First-principles data

Within r2SCAN+rVV10, the etch step *Cu + *OH + HBr(g) → *Cu-Br + H2O(g) (HBr turning OH into H2O; once the site has reacted with 1 HBr) on bare (111) surface of Cu2O (1.24 nm² cell) (remark: the saddle covers only a later part of the step; the surface is metastable, as it has a lower form) is found to have a Cu-Br distance at the transition state (a bond that the reaction forms) of 2.35 Å, a O-H distance at the transition state (a bond that the reaction forms) of 2.11 Å, a scissile Br–H bond length in the transition structure of 1.45 angstrom, a O-Cu distance at the transition state (a bond that the reaction breaks, shortest of 3) of 1.86 Å and a O-Cu distance at the transition state (a bond that the reaction breaks, longest of 3) of 2.02 Å.